Ti substituting for Al at the Σ9 (221)[1-10] symmetric tilt grain boundary in CsCl-type NiAl, 1.35 solute atoms per nm² by PBEsol (remark: not checked against measurements; a lower structure may exist) => segregation energy relative to the equivalent site in bulk NiAl (negative if bound), most stable site -0.46 eV